Relaxed structures from a DFT study of the ligand transfer O* + PCl3 → O-PCl2* + Cl*, which hands Cl to a top Y atom (originally bonded to 5 O) on bare bixbyite Y2O3(111)

They can include metastable forms and reference structures, such as a clean host or a free molecule. Learned potentials proposed many of the starting structures, and made any amorphous part.

A slab (Cl3O72PY48), relaxed in r2SCAN+rVV10 with the first 40 atoms held:
124
Lattice="14.9658 0 0 -7.4829 12.9608 0 0 0 25" pbc="T T F"
O -0.028 6.558 6
O -1.793 9.699 6
O 1.81 9.658 6.001
O 3.585 6.307 6.317
O -3.818 6.697 6.316
O 0.222 12.912 6.317
O 9.199 3.11 6.449
O 7.665 6.412 6.45
O 10.955 0.029 6.457
O 5.573 3.434 6.451
O 2.027 3.454 6.459
O 9.457 9.473 6.458
Y -0.003 8.639 6.75
Y 7.278 2.026 6.811
Y 9.565 5.29 6.811
Y 5.596 5.64 6.811
Y -1.866 5.791 6.893
Y 3.394 8.45 6.894
Y -1.538 11.675 6.894
Y 11.103 2.109 7.04
Y 3.754 2.286 7.041
Y 1.62 5.534 7.039
Y 7.582 8.562 7.041
Y -3.504 8.785 7.039
Y 1.873 11.597 7.039
Y 0.318 2.337 7.259
Y -5.621 11.512 7.259
Y 5.294 12.068 7.259
O 1.976 0.774 7.368
O 13.301 1.325 7.368
O 7.161 10.857 7.368
O 5.379 0.816 7.641
O 11.563 4.25 7.64
O 5.496 7.889 7.642
O -0.355 4.382 7.806
O 3.86 10.463 7.806
O -3.515 11.071 7.805
O -1.696 7.598 8.076
O 1.743 7.694 8.076
O -0.058 10.624 8.076
O 7.55 2.287 8.971
O 5.685 5.266 8.969
O 9.199 5.394 8.97
O 11.004 1.901 9.214
O 3.62 2.476 9.211
O 7.817 8.58 9.208
O 2.002 5.114 9.365
O -4.052 8.648 9.361
O -5.797 11.643 9.446
O 2.039 12.137 9.359
O 5.504 12.167 9.448
O 0.288 2.131 9.451
Y 2.135 0.868 9.838
Y 5.574 1.334 9.803
Y 13.136 1.416 9.815
Y 10.996 4.156 9.806
Y 5.854 7.458 9.801
Y 7.17 10.674 9.838
Y 7.469 4.312 10.015
Y -0.002 4.358 10.036
Y 3.716 10.789 10.039
Y -3.718 10.779 10.053
Y 9.103 1.176 10.215
Y 3.951 4.468 10.213
Y 1.867 7.242 10.189
Y 9.366 7.292 10.182
Y -2.141 7.746 10.209
Y 0.297 10.926 10.217
O -0.256 6.555 10.61
O 1.971 9.445 10.62
O -1.678 9.913 10.642
O -2.014 3.524 10.705
O 5.446 9.467 10.681
O -3.445 12.938 10.691
O 7.141 0.091 10.797
O 11.295 6.128 10.826
O 4.004 6.715 10.795
O 9.271 3.358 11.042
O 7.402 6.356 11.047
O 5.743 3.232 11.053
O 13.226 0.969 11.965
O 1.68 1.057 11.962
O 7.541 10.977 11.966
O 0.23 4.345 12.346
O -3.947 10.483 12.274
O 3.594 11.133 12.26
O 9.468 0.768 12.394
O 3.367 4.374 12.377
O 9.552 7.826 12.364
O 1.755 7.264 12.512
O -2.037 7.733 12.541
O 0.323 10.829 12.542
Y -0.206 6.474 12.81
Y -1.603 3.019 12.947
Y 2.116 9.505 12.852
Y -1.782 10.017 12.879
Y 7.372 0.068 12.969
Y 3.875 6.526 12.965
Y 11.08 6.477 12.966
Y 5.581 9.996 12.992
Y -3.965 12.787 13.001
Y 11.552 0.18 13.135
Y 1.862 2.852 13.15
Y 9.346 2.999 13.204
Y 5.385 3.33 13.221
Y 7.645 6.601 13.218
Y 9.019 9.926 13.161
Y 7.489 12.939 13.283
O 9.372 5.206 13.528
O 7.285 2.235 13.57
O 5.759 5.499 13.573
O 3.994 8.596 13.556
O -1.968 12.095 13.564
O 3.788 1.933 13.724
O 11.397 2.383 13.667
O 7.244 8.678 13.698
O 0.001 2.071 14.027
O -5.696 11.901 14.036
O 5.662 11.95 14.02
O -2.003 5.254 14.149
Cl 0.031 8.594 14.748
P -2.008 5.594 15.678
Cl -3.463 7.283 15.696
Cl 11.712 4.176 16.509

A slab (Cl3O72PY48), relaxed in r2SCAN+rVV10 with the first 40 atoms held:
124
Lattice="14.9658 0 0 -7.4829 12.9608 0 0 0 25" pbc="T T F"
O -0.028 6.558 6
O -1.793 9.699 6
O 1.81 9.658 6.001
O 3.585 6.307 6.317
O -3.818 6.697 6.316
O 0.222 12.912 6.317
O 9.199 3.11 6.449
O 7.665 6.412 6.45
O 10.955 0.029 6.457
O 5.573 3.434 6.451
O 2.027 3.454 6.459
O 9.457 9.473 6.458
Y -0.003 8.639 6.75
Y 7.278 2.026 6.811
Y 9.565 5.29 6.811
Y 5.596 5.64 6.811
Y -1.866 5.791 6.893
Y 3.394 8.45 6.894
Y -1.538 11.675 6.894
Y 11.103 2.109 7.04
Y 3.754 2.286 7.041
Y 1.62 5.534 7.039
Y 7.582 8.562 7.041
Y -3.504 8.785 7.039
Y 1.873 11.597 7.039
Y 0.318 2.337 7.259
Y -5.621 11.512 7.259
Y 5.294 12.068 7.259
O 1.976 0.774 7.368
O 13.301 1.325 7.368
O 7.161 10.857 7.368
O 5.379 0.816 7.641
O 11.563 4.25 7.64
O 5.496 7.889 7.642
O -0.355 4.382 7.806
O 3.86 10.463 7.806
O -3.515 11.071 7.805
O -1.696 7.598 8.076
O 1.743 7.694 8.076
O -0.058 10.624 8.076
O 7.556 2.281 8.977
O 5.685 5.274 8.976
O 9.209 5.403 8.979
O 10.996 1.898 9.214
O 3.626 2.482 9.212
O 7.819 8.574 9.214
O 0.289 2.11 9.439
O 2.006 5.126 9.354
O -4.05 8.656 9.358
O -5.803 11.652 9.44
O 2.034 12.133 9.36
O 5.502 12.157 9.44
Y 2.135 0.878 9.839
Y 5.578 1.338 9.808
Y 13.134 1.412 9.835
Y 11.013 4.162 9.809
Y 5.848 7.456 9.81
Y 7.17 10.67 9.834
Y -0.001 4.318 10.015
Y 7.482 4.318 10.016
Y -3.744 10.801 10.019
Y 3.736 10.795 10.022
Y 9.11 1.18 10.224
Y 3.949 4.476 10.218
Y 1.828 7.226 10.198
Y 9.381 7.299 10.225
Y -2.143 7.765 10.198
Y 0.309 10.927 10.205
O -0.295 6.53 10.578
O 1.972 9.437 10.608
O -1.687 9.949 10.598
O -2.012 3.511 10.679
O 5.447 9.465 10.677
O -3.44 12.946 10.68
O 7.142 0.065 10.818
O 11.334 6.154 10.823
O 3.96 6.737 10.813
O 5.759 3.234 11.052
O 9.283 3.365 11.056
O 7.404 6.355 11.059
O 13.22 0.947 11.963
O 1.692 1.047 11.967
O 7.536 10.978 11.96
O 0.345 4.254 12.23
O -3.973 10.53 12.233
O 3.615 11.133 12.237
O 9.465 0.749 12.393
O 3.406 4.375 12.376
O 9.578 7.823 12.394
O 1.652 7.307 12.692
O -1.991 7.865 12.67
O 0.313 10.748 12.656
Y -0.344 6.293 12.761
Y 2.181 9.528 12.797
Y -1.865 10.089 12.778
Y 7.38 0.075 12.99
Y -1.626 3.101 12.999
Y 11.198 6.354 12.995
Y 3.861 6.516 13
Y 5.606 10.002 12.993
Y -3.985 12.818 12.999
Y 11.567 0.187 13.14
Y 9.015 9.926 13.141
Y 1.865 2.858 13.151
Y 9.364 2.997 13.223
Y 5.396 3.344 13.219
Y 7.68 6.612 13.225
Y 0 0.004 13.29
O 7.296 2.224 13.587
O -2.043 5.181 13.587
O 9.382 5.205 13.59
O 5.763 5.519 13.597
O 4.018 8.6 13.558
O -1.98 12.128 13.581
O 3.812 1.943 13.732
O 11.375 2.329 13.723
O 7.257 8.688 13.722
O 0.024 2.086 14.045
O -5.695 11.9 14.039
O 5.668 11.942 14.038
P 0.838 6.791 15.573
Cl 2.687 5.862 15.744
Cl 1.326 8.778 15.84
Cl 0.057 6.356 17.396

A slab (Cl3O72PY48), relaxed in r2SCAN+rVV10 with the first 40 atoms held:
124
Lattice="14.9658 0 0 -7.4829 12.9608 0 0 0 25" pbc="T T F"
O -0.028 6.558 6
O -1.793 9.699 6
O 1.81 9.658 6.001
O 3.585 6.307 6.317
O -3.818 6.697 6.316
O 0.222 12.912 6.317
O 9.199 3.11 6.449
O 7.665 6.412 6.45
O 10.955 0.029 6.457
O 5.573 3.434 6.451
O 2.027 3.454 6.459
O 9.457 9.473 6.458
Y -0.003 8.639 6.75
Y 7.278 2.026 6.811
Y 9.565 5.29 6.811
Y 5.596 5.64 6.811
Y -1.866 5.791 6.893
Y 3.394 8.45 6.894
Y -1.538 11.675 6.894
Y 11.103 2.109 7.04
Y 3.754 2.286 7.041
Y 1.62 5.534 7.039
Y 7.582 8.562 7.041
Y -3.504 8.785 7.039
Y 1.873 11.597 7.039
Y 0.318 2.337 7.259
Y -5.621 11.512 7.259
Y 5.294 12.068 7.259
O 1.976 0.774 7.368
O 13.301 1.325 7.368
O 7.161 10.857 7.368
O 5.379 0.816 7.641
O 11.563 4.25 7.64
O 5.496 7.889 7.642
O -0.355 4.382 7.806
O 3.86 10.463 7.806
O -3.515 11.071 7.805
O -1.696 7.598 8.076
O 1.743 7.694 8.076
O -0.058 10.624 8.076
O 7.565 2.273 8.98
O 5.667 5.274 8.971
O 9.206 5.399 8.97
O 11.003 1.914 9.219
O 3.631 2.478 9.216
O 7.817 8.566 9.207
O -4.06 8.647 9.348
O 1.998 5.134 9.362
O -5.805 11.653 9.431
O 2.045 12.139 9.365
O 0.268 2.102 9.455
O 5.514 12.159 9.45
Y 2.139 0.876 9.827
Y 5.606 1.316 9.834
Y 11.011 4.171 9.797
Y 5.844 7.451 9.806
Y 7.175 10.663 9.818
Y 13.102 1.392 9.894
Y 0.001 4.325 10.003
Y 7.465 4.32 9.986
Y -3.753 10.793 10.01
Y 3.732 10.785 10.017
Y 9.127 1.178 10.245
Y 3.939 4.474 10.216
Y 1.828 7.26 10.218
Y 9.375 7.296 10.217
Y -2.148 7.763 10.19
Y 0.305 10.926 10.215
O -0.294 6.529 10.606
O 1.998 9.452 10.632
O -1.716 9.937 10.562
O -2.011 3.511 10.691
O 5.457 9.455 10.659
O -3.437 12.938 10.675
O 11.326 6.153 10.813
O 3.956 6.733 10.821
O 7.206 0.079 10.882
O 5.751 3.239 11.044
O 7.401 6.348 11.049
O 9.26 3.404 11.056
O 7.56 10.966 11.94
O 1.682 1.033 11.951
O 13.035 1.007 12.09
O 0.334 4.239 12.242
O -3.979 10.531 12.228
O 3.663 11.137 12.215
O 9.592 0.909 12.42
O 3.382 4.37 12.383
O 9.575 7.816 12.383
O 0.247 10.68 12.508
O 1.641 7.333 12.7
O -1.995 7.853 12.671
Y -0.333 6.322 12.777
Y -1.869 10.083 12.753
Y 2.178 9.598 12.88
Y -1.521 3.12 12.952
Y 11.196 6.366 12.981
Y 3.831 6.528 12.993
Y 5.636 9.943 12.958
Y -3.96 12.805 12.989
Y 1.88 2.827 13.144
Y 9.027 9.923 13.143
Y 0.021 12.927 13.114
Y 9.208 3.026 13.185
Y 5.373 3.338 13.205
Y 7.671 6.603 13.218
Y 4.007 12.937 13.342
Y 7.481 12.937 13.277
O 7.273 2.211 13.547
O -2.065 5.149 13.505
O 4.022 8.593 13.535
O 9.382 5.193 13.599
O 5.752 5.513 13.567
O -1.94 12.132 13.551
O 3.806 1.929 13.721
O 7.276 8.667 13.714
O 0.034 2.066 14.027
O 5.737 11.842 14.015
O -5.692 11.907 14.023
O 11.358 2.451 14.215
Cl 1.904 11.727 14.908
P 11.108 2.56 15.772
Cl 11.972 0.751 16.387
Cl 12.584 3.852 16.457

A slab (Cl3O72PY48), relaxed in r2SCAN+rVV10 with the first 40 atoms held:
124
Lattice="14.9658 0 0 -7.4829 12.9608 0 0 0 25" pbc="T T F"
O -0.028 6.558 6
O -1.793 9.699 6
O 1.81 9.658 6.001
O 3.585 6.307 6.317
O -3.818 6.697 6.316
O 0.222 12.912 6.317
O 9.199 3.11 6.449
O 7.665 6.412 6.45
O 10.955 0.029 6.457
O 5.573 3.434 6.451
O 2.027 3.454 6.459
O 9.457 9.473 6.458
Y -0.003 8.639 6.75
Y 7.278 2.026 6.811
Y 9.565 5.29 6.811
Y 5.596 5.64 6.811
Y -1.866 5.791 6.893
Y 3.394 8.45 6.894
Y -1.538 11.675 6.894
Y 11.103 2.109 7.04
Y 3.754 2.286 7.041
Y 1.62 5.534 7.039
Y 7.582 8.562 7.041
Y -3.504 8.785 7.039
Y 1.873 11.597 7.039
Y 0.318 2.337 7.259
Y -5.621 11.512 7.259
Y 5.294 12.068 7.259
O 1.976 0.774 7.368
O 13.301 1.325 7.368
O 7.161 10.857 7.368
O 5.379 0.816 7.641
O 11.563 4.25 7.64
O 5.496 7.889 7.642
O -0.355 4.382 7.806
O 3.86 10.463 7.806
O -3.515 11.071 7.805
O -1.696 7.598 8.076
O 1.743 7.694 8.076
O -0.058 10.624 8.076
O 7.538 2.29 8.975
O 5.672 5.274 8.977
O 9.208 5.406 8.974
O 11.002 1.909 9.21
O 3.626 2.481 9.216
O 7.823 8.571 9.207
O 2.033 12.133 9.346
O 1.998 5.135 9.375
O -4.053 8.634 9.354
O -5.802 11.651 9.436
O 5.52 12.164 9.434
O 0.28 2.126 9.451
Y 2.137 0.88 9.836
Y 5.595 1.317 9.83
Y 13.119 1.396 9.838
Y 10.997 4.155 9.806
Y 5.847 7.459 9.807
Y 7.172 10.671 9.826
Y 0.003 4.341 10.02
Y 7.465 4.311 10.013
Y -3.747 10.788 10.019
Y 3.733 10.806 10.02
Y 9.101 1.17 10.216
Y 3.942 4.473 10.228
Y 1.862 7.282 10.205
Y 9.365 7.293 10.191
Y -2.136 7.747 10.193
Y 0.298 10.921 10.218
O -0.254 6.557 10.607
O 2.008 9.47 10.632
O -1.717 9.907 10.587
O -2.018 3.518 10.697
O 5.46 9.465 10.661
O -3.451 12.934 10.681
O 3.975 6.736 10.824
O 7.166 0.058 10.85
O 11.329 6.14 10.86
O 9.27 3.388 11.039
O 5.742 3.237 11.059
O 7.405 6.36 11.054
O 13.185 0.941 11.989
O 1.687 1.074 11.96
O 7.555 10.979 11.953
O -3.98 10.504 12.236
O 3.678 11.165 12.202
O 9.513 0.816 12.331
O 0.235 4.306 12.312
O 3.35 4.392 12.391
O 9.576 7.833 12.38
O 0.241 10.662 12.526
O 1.68 7.369 12.659
O -1.971 7.766 12.691
Y -0.194 6.396 12.783
Y -1.866 10.062 12.783
Y -1.627 2.954 12.914
Y 2.21 9.665 12.882
Y 3.855 6.543 12.997
Y 11.085 6.478 12.983
Y 5.617 10.006 12.976
Y -3.957 12.816 12.993
Y 0.02 12.948 13.101
Y 1.859 2.857 13.165
Y 9.353 2.982 13.197
Y 5.406 3.315 13.226
Y 7.643 6.599 13.223
Y 9.017 9.943 13.159
Y 11.473 0.127 13.296
Y 7.478 12.941 13.279
O 4.029 8.613 13.546
O -1.953 12.111 13.54
O 7.301 2.199 13.565
O 9.391 5.218 13.561
O 5.75 5.505 13.576
O 3.792 1.946 13.731
O 11.394 2.391 13.737
O 7.266 8.674 13.698
O -0.004 2.071 14.034
O -5.682 11.912 14.028
O 5.703 11.923 14.033
O -2.049 5.134 14.061
Cl 1.964 11.825 14.909
P -1.972 5.294 15.595
Cl -0.082 6.387 15.74
Cl -3.287 7.001 15.874

A slab (Cl3O72PY48), relaxed in r2SCAN+rVV10 with the first 40 atoms held:
124
Lattice="14.9658 0 0 -7.4829 12.9608 0 0 0 25" pbc="T T F"
O -0.028 6.558 6
O -1.793 9.699 6
O 1.81 9.658 6.001
O 3.585 6.307 6.317
O -3.818 6.697 6.316
O 0.222 12.912 6.317
O 9.199 3.11 6.449
O 7.665 6.412 6.45
O 10.955 0.029 6.457
O 5.573 3.434 6.451
O 2.027 3.454 6.459
O 9.457 9.473 6.458
Y -0.003 8.639 6.75
Y 7.278 2.026 6.811
Y 9.565 5.29 6.811
Y 5.596 5.64 6.811
Y -1.866 5.791 6.893
Y 3.394 8.45 6.894
Y -1.538 11.675 6.894
Y 11.103 2.109 7.04
Y 3.754 2.286 7.041
Y 1.62 5.534 7.039
Y 7.582 8.562 7.041
Y -3.504 8.785 7.039
Y 1.873 11.597 7.039
Y 0.318 2.337 7.259
Y -5.621 11.512 7.259
Y 5.294 12.068 7.259
O 1.976 0.774 7.368
O 13.301 1.325 7.368
O 7.161 10.857 7.368
O 5.379 0.816 7.641
O 11.563 4.25 7.64
O 5.496 7.889 7.642
O -0.355 4.382 7.806
O 3.86 10.463 7.806
O -3.515 11.071 7.805
O -1.696 7.598 8.076
O 1.743 7.694 8.076
O -0.058 10.624 8.076
O 7.539 2.29 8.975
O 5.672 5.275 8.977
O 9.207 5.406 8.974
O 11.002 1.908 9.21
O 3.626 2.48 9.216
O 7.822 8.571 9.206
O 2.034 12.133 9.345
O 1.997 5.136 9.375
O -4.052 8.634 9.354
O -5.802 11.651 9.435
O 5.521 12.164 9.433
O 0.28 2.127 9.452
Y 2.137 0.88 9.836
Y 5.595 1.317 9.83
Y 13.12 1.396 9.838
Y 10.996 4.154 9.806
Y 5.846 7.46 9.806
Y 7.173 10.671 9.826
Y 0.002 4.342 10.022
Y 7.465 4.312 10.013
Y -3.747 10.788 10.019
Y 3.734 10.806 10.02
Y 9.101 1.169 10.216
Y 3.942 4.473 10.227
Y 1.86 7.282 10.207
Y 9.364 7.293 10.189
Y -2.135 7.747 10.194
Y 0.298 10.921 10.218
O -0.255 6.558 10.612
O 2.009 9.47 10.632
O -1.716 9.907 10.587
O -2.019 3.518 10.697
O 5.462 9.466 10.661
O -3.451 12.934 10.68
O 3.974 6.735 10.823
O 7.167 0.058 10.85
O 11.328 6.14 10.855
O 9.269 3.388 11.039
O 5.741 3.237 11.058
O 7.405 6.361 11.053
O 13.186 0.941 11.988
O 1.688 1.074 11.96
O 7.558 10.978 11.953
O -3.979 10.506 12.235
O 3.679 11.165 12.201
O 9.514 0.815 12.33
O 0.233 4.308 12.314
O 3.35 4.392 12.391
O 9.575 7.835 12.378
O 0.242 10.66 12.527
O 1.679 7.368 12.662
O -1.973 7.766 12.693
Y -0.197 6.396 12.789
Y -1.866 10.062 12.783
Y -1.627 2.953 12.914
Y 2.212 9.664 12.881
Y 3.856 6.543 12.994
Y 11.081 6.477 12.977
Y 5.62 10.006 12.977
Y -3.956 12.816 12.993
Y 0.02 12.947 13.101
Y 1.858 2.856 13.164
Y 9.353 2.982 13.196
Y 5.405 3.315 13.226
Y 7.642 6.599 13.223
Y 9.02 9.943 13.16
Y 11.474 0.126 13.295
Y 7.479 12.941 13.279
O 4.033 8.613 13.537
O -1.952 12.111 13.54
O 7.3 2.198 13.564
O 9.388 5.217 13.557
O 5.751 5.505 13.574
O 3.792 1.947 13.731
O 11.394 2.39 13.736
O 7.269 8.674 13.703
O -0.004 2.071 14.033
O -5.681 11.913 14.028
O 5.703 11.923 14.033
O -2.058 5.134 14.06
Cl 1.965 11.824 14.908
P -1.994 5.292 15.594
Cl -0.107 6.393 15.749
Cl -3.315 6.993 15.872

A slab (Cl3O72PY48), relaxed in r2SCAN+rVV10 with the first 40 atoms held:
124
Lattice="14.9658 0 0 -7.4829 12.9608 0 0 0 25" pbc="T T F"
O -0.028 6.558 6
O -1.793 9.699 6
O 1.81 9.658 6.001
O 3.585 6.307 6.317
O -3.818 6.697 6.316
O 0.222 12.912 6.317
O 9.199 3.11 6.449
O 7.665 6.412 6.45
O 10.955 0.029 6.457
O 5.573 3.434 6.451
O 2.027 3.454 6.459
O 9.457 9.473 6.458
Y -0.003 8.639 6.75
Y 7.278 2.026 6.811
Y 9.565 5.29 6.811
Y 5.596 5.64 6.811
Y -1.866 5.791 6.893
Y 3.394 8.45 6.894
Y -1.538 11.675 6.894
Y 11.103 2.109 7.04
Y 3.754 2.286 7.041
Y 1.62 5.534 7.039
Y 7.582 8.562 7.041
Y -3.504 8.785 7.039
Y 1.873 11.597 7.039
Y 0.318 2.337 7.259
Y -5.621 11.512 7.259
Y 5.294 12.068 7.259
O 1.976 0.774 7.368
O 13.301 1.325 7.368
O 7.161 10.857 7.368
O 5.379 0.816 7.641
O 11.563 4.25 7.64
O 5.496 7.889 7.642
O -0.355 4.382 7.806
O 3.86 10.463 7.806
O -3.515 11.071 7.805
O -1.696 7.598 8.076
O 1.743 7.694 8.076
O -0.058 10.624 8.076
O 7.563 2.277 8.982
O 5.672 5.274 8.973
O 9.204 5.399 8.972
O 11 1.913 9.216
O 3.628 2.478 9.214
O 7.819 8.568 9.207
O -4.058 8.65 9.35
O 1.996 5.135 9.359
O -5.805 11.653 9.433
O 2.047 12.139 9.37
O 5.511 12.156 9.448
O 0.272 2.104 9.451
Y 2.139 0.877 9.829
Y 5.605 1.319 9.834
Y 11.004 4.17 9.803
Y 5.847 7.449 9.806
Y 7.174 10.663 9.822
Y 13.104 1.395 9.873
Y 0.002 4.326 10
Y 7.471 4.317 10.005
Y -3.751 10.795 10.012
Y 3.731 10.771 10.007
Y 9.123 1.189 10.249
Y 3.94 4.475 10.211
Y 1.825 7.257 10.217
Y 9.376 7.297 10.217
Y -2.147 7.764 10.191
Y 0.306 10.93 10.216
O -0.295 6.527 10.609
O 1.991 9.447 10.633
O -1.713 9.939 10.567
O -2.01 3.511 10.682
O 5.462 9.452 10.664
O -3.439 12.941 10.678
O 11.328 6.156 10.811
O 3.954 6.734 10.819
O 7.205 0.078 10.884
O 5.74 3.242 11.037
O 9.268 3.402 11.075
O 7.402 6.354 11.05
O 7.552 10.972 11.947
O 1.679 1.039 11.956
O 13.054 1.003 12.06
O 0.33 4.235 12.239
O -3.977 10.534 12.231
O 3.666 11.113 12.196
O 9.59 0.914 12.416
O 3.374 4.371 12.38
O 9.578 7.823 12.382
O 0.255 10.685 12.525
O 1.638 7.331 12.706
O -1.992 7.852 12.675
Y -0.336 6.318 12.779
Y -1.866 10.084 12.757
Y -1.521 3.117 12.932
Y 2.178 9.59 12.879
Y 11.191 6.363 12.98
Y 3.832 6.526 12.991
Y 5.636 9.947 12.969
Y -3.959 12.808 12.992
Y 9.028 9.926 13.144
Y 0.022 12.934 13.116
Y 1.878 2.83 13.15
Y 9.217 3.014 13.244
Y 5.369 3.341 13.199
Y 7.671 6.604 13.217
Y 4.004 12.93 13.263
Y 7.478 12.94 13.279
O 7.259 2.215 13.5
O -2.072 5.134 13.507
O 4.024 8.592 13.538
O 9.377 5.197 13.568
O 5.75 5.515 13.563
O -1.938 12.134 13.555
O 3.802 1.932 13.726
O 7.277 8.673 13.717
O 0.02 2.07 14.036
O -5.694 11.911 14.024
O 5.717 11.869 14.027
O 11.431 2.318 14.271
Cl 1.981 11.784 14.914
P 11.413 2.164 15.838
Cl 9.33 2.6 16.187
Cl 12.217 3.949 16.534

A slab (Cl3O72PY48), relaxed in r2SCAN+rVV10 with the first 40 atoms held:
124
Lattice="14.9658 0 0 -7.4829 12.9608 0 0 0 25" pbc="T T F"
O -0.028 6.558 6
O -1.793 9.699 6
O 1.81 9.658 6.001
O 3.585 6.307 6.317
O -3.818 6.697 6.316
O 0.222 12.912 6.317
O 9.199 3.11 6.449
O 7.665 6.412 6.45
O 10.955 0.029 6.457
O 5.573 3.434 6.451
O 2.027 3.454 6.459
O 9.457 9.473 6.458
Y -0.003 8.639 6.75
Y 7.278 2.026 6.811
Y 9.565 5.29 6.811
Y 5.596 5.64 6.811
Y -1.866 5.791 6.893
Y 3.394 8.45 6.894
Y -1.538 11.675 6.894
Y 11.103 2.109 7.04
Y 3.754 2.286 7.041
Y 1.62 5.534 7.039
Y 7.582 8.562 7.041
Y -3.504 8.785 7.039
Y 1.873 11.597 7.039
Y 0.318 2.337 7.259
Y -5.621 11.512 7.259
Y 5.294 12.068 7.259
O 1.976 0.774 7.368
O 13.301 1.325 7.368
O 7.161 10.857 7.368
O 5.379 0.816 7.641
O 11.563 4.25 7.64
O 5.496 7.889 7.642
O -0.355 4.382 7.806
O 3.86 10.463 7.806
O -3.515 11.071 7.805
O -1.696 7.598 8.076
O 1.743 7.694 8.076
O -0.058 10.624 8.076
O 7.548 2.282 8.994
O 5.673 5.26 8.989
O 9.202 5.395 8.977
O 10.989 1.904 9.22
O 3.653 2.489 9.227
O 7.816 8.573 9.21
O -4.062 8.647 9.344
O 0.289 2.113 9.444
O 2.014 5.135 9.366
O -5.808 11.658 9.432
O 2.027 12.14 9.362
O 5.512 12.157 9.433
Y 2.138 0.881 9.83
Y 5.598 1.315 9.838
Y 11.011 4.159 9.808
Y 5.848 7.464 9.811
Y 7.168 10.672 9.825
Y 13.123 1.4 9.867
Y -0.001 4.327 10.015
Y 7.49 4.324 10.03
Y -3.759 10.794 10.004
Y 3.733 10.802 10.019
Y 9.101 1.185 10.247
Y 3.942 4.49 10.215
Y 1.823 7.266 10.216
Y 9.378 7.299 10.222
Y -2.152 7.751 10.19
Y 0.3 10.898 10.186
O -0.29 6.538 10.603
O 1.996 9.457 10.629
O -1.728 9.93 10.563
O -2.008 3.517 10.674
O 5.452 9.465 10.671
O -3.442 12.94 10.673
O 11.324 6.151 10.818
O 3.952 6.746 10.814
O 7.172 0.033 10.868
O 5.799 3.212 11.145
O 9.281 3.394 11.089
O 7.407 6.364 11.052
O 7.541 10.989 11.949
O 13.169 0.942 11.993
O 1.694 1.052 11.954
O 0.361 4.268 12.23
O -3.995 10.544 12.22
O 3.639 11.188 12.195
O 9.402 0.889 12.425
O 3.396 4.399 12.413
O 9.58 7.837 12.39
O 0.225 10.633 12.515
O 1.651 7.361 12.703
O -2.002 7.853 12.656
Y -1.922 10.056 12.746
Y -0.32 6.318 12.782
Y 2.2 9.629 12.877
Y -1.614 3.102 12.975
Y 11.207 6.365 12.989
Y 3.824 6.601 12.987
Y 5.618 10.027 12.979
Y -3.972 12.822 12.988
Y 9.011 9.943 13.145
Y 0.057 12.735 13.059
Y 1.831 2.841 13.15
Y 5.239 3.462 13.233
Y 7.679 6.641 13.218
Y 14.945 0.005 13.272
Y 11.497 0.141 13.277
Y 9.489 3.031 13.267
O 5.733 5.592 13.538
O -2.037 5.187 13.556
O 9.38 5.219 13.582
O 4.024 8.647 13.552
O -1.945 12.125 13.557
O 3.794 1.952 13.733
O 11.407 2.37 13.721
O 7.257 8.706 13.712
O 0.016 2.082 14.034
O -5.688 11.921 14.02
O 5.685 11.938 14.04
O 7.237 2.119 14.076
Cl 1.938 11.771 14.92
P 7.129 1.868 15.627
Cl 8.999 2.664 16.239
Cl 5.898 3.503 16.206
